Computed values

Compound & System & Theory & Remark & Result \\
\hline
O_i defect in amorphous In-Zn oxide, cation ratio In:Zn = 1:3 & at a site where it rests at charge 0 as a peroxide ion, with O bonded to Zn at 1.94 Å, In at 2.17 Å, and O bonded to Zn at 1.98 Å, In at 2.24 Å, In at 2.63 Å & HISS & a learned potential made the glass; not checked against measurements, and a related check on crystals missed; a single hole may be bound too weakly; one site in one model; includes a lasting rearrangement of the glass & transition level below conduction band (-1/-2) 1.66 eV; transition level above valence band (-1/-2) 1.36 eV \\
(0001)-oriented 4H-SiC whose topmost Si atoms each carry one chemisorbed H & reaction Si-H* + HfCl4 → Si-HfCl3* + HCl, A = 0.98 nm² per cell & HSE06-D3(BJ)//r²SCAN+rVV10 & r2SCAN+rVV10 missed its lab check on barriers; on the hexagonally stacked one of this polytype's two terraces & activation barrier (from the adsorbed state) 2.60 eV; transition-state energy (relative to the separated reactants) 2.08 eV \\
Si(100)-(2×1), with one Cl on each dimer atom & O atom (in C7H6O; bonded to C, and to Si of the surface) of reacted benzaldehyde (inserted into a surface Si-Si bond), coverage 0.85 per nm² & PBEsol ΔSCF on r²SCAN+rVV10 geometries & its lab check passed, but had no case like this; other products may be lower & core-level O 1s binding energy (from the vacuum level of the adsorbate-free surface, calibrated to one measured line) 537.33 eV \\
reaction Ru(PhEt)(chd)* + O* → Ru(chd)* + cyclo[C(CH2CH3)CH(O)CHCHCHCH]* on Ru(10-15) & PhEt: ethylbenzene, chd: 1,3-cyclohexadiene & rev-vdW-DF2 & this method puts whole depositions too far uphill; a bond is so stretched that an adsorbate may be little more than its pieces & reaction energy (each species adsorbed separately) 0.84 eV \\
superlattice of alternating rutile TiO$_{2}$ and GeO$_{2}$ layers in the (001) orientation & period of 3 + 1 cation planes, relaxed to zero stress, Amm2 symmetry, axes referred to ideal rutile with a ≤ b & PBEsol on r²SCAN+rVV10 geometries & this method missed its lab check & optical permittivity along a 6.40; optical permittivity along b 6.40; optical permittivity along c 7.62 \\
cyclo[CH(SiH)CHCHCHCH](a) → Cp(a) + SiH(a) step on a NbSi$_{2}$(10$\bar{1}$2) slab with Si termination & - & harmonic transition-state theory on r²SCAN+rVV10//rev-vdW-DF2 & the same calculation in rev-vdW-DF2 missed its lab check on barriers & log10 of the forward rate constant in s⁻¹ (200 °C) 8.8; log10 of the forward rate constant in s⁻¹ (300 °C) 9.8; log10 of the forward rate constant in s⁻¹ (400 °C) 10.5; log10 of the backward rate constant in s⁻¹ (300 °C, per site at unit coverages) 6.4 \\
SiO2 on Si0.75Ge0.25(001) strained to Si & Si dangling bond (backed by two Si and one Ge, a model of the Pb1 centre) near the interface, 1.0 Å into the Si0.75Ge0.25 from interface 1, total charge +1, reaction: Si-H + H on an anion → bare Si + H2 & r2SCAN meta-GGA & one path at one site in one model; the H2 is bound to the site; the reactants have a lower arrangement; only H's modes are counted; the same calculation in HSE06 missed its lab check & zero-point correction to the forward barrier (with hydrogen) -0.114 eV; zero-point correction to the forward barrier (with deuterium) -0.080 eV; zero-point correction to the reverse barrier (with hydrogen) -0.015 eV; zero-point correction to the reverse barrier (with deuterium) -0.010 eV; zero-point correction to the reaction energy (with hydrogen) -0.099 eV; zero-point correction to the reaction energy (with deuterium) -0.070 eV \\
V_O–H complex near the a-HfO$_{2}$/a-InGa$_{3}$Zn$_{2}$O$_{8}$ interface & d$_{int}$ = 2.5 Å (in a-InGa$_{3}$Zn$_{2}$O$_{8}$, from interface #1) & HSE06 hybrid DFT & one site in one model; the passivant doesn't stay bonded at the defect & net spin moment (charge state +1) 0.00 μB; length of the H atom's shortest bond, to O (charge state +1) 0.975 Å; intrinsic atomic orbital (IAO) charge of the H atom (charge state +1) 0.37 e \\
elementary step CH$_{2}$OH* → CHOH* + H* at the Al/Ni-terminated (110) surface of NiAl & - & optB88-vdW//rev-vdW-DF2 & not checked against measurements & reaction energy (each species adsorbed separately) 0.34 eV \\
amorphous SiO$_{2}$ with 4.1 OH/nm² & SiH3Cl adsorbed, A = 1.45 nm² per cell & r²SCAN+rVV10 & not checked against measurements; one patch of a glass that a learned potential made; the slab has a lower form & molecular adsorption energy (negative if bound) -0.55 eV \\
low-density amorphous InGaZnO$_{4}$ (5.24 g/cm³) & O atom (bonded to 1 In, 1 Ga and 1 Zn; 2.63 Å from the defect) at an O vacancy holding two H (charge +2; as one H on metal and a hydroxyl; the missing O was bonded to 2 In and 2 Zn; nearest metals In at 2.0 Å, In at 2.2 Å, Zn at 2.2 Å, Zn at 2.3 Å and Ga at 3.4 Å) & HSE06 on r²SCAN geometries & such values missed their lab check; a learned potential made the glass; the sign means little, as η is near 1 & quadrupole coupling C_Q of ¹⁷O 2.79 MHz \\
aqueous Si-O scission with H$_{3}$PO$_{4}$ as the etching species (SiF$_{3}$-OSi(OH)$_{2}$F cluster for SiO$_{2}$) & 3 added explicit waters, c(etchant) = 1 mol/L, along the associative path & ωB97M-V/C-PCM//B3LYP-D4 & this method missed its lab check; the change with temperature is unreliable & log10 of the Eyring rate per bond in s⁻¹ (80 °C, 1 mol/L of etchant) 3.7; log10 of the Eyring rate per bond in s⁻¹ (160 °C, 1 mol/L of etchant) 3.2 \\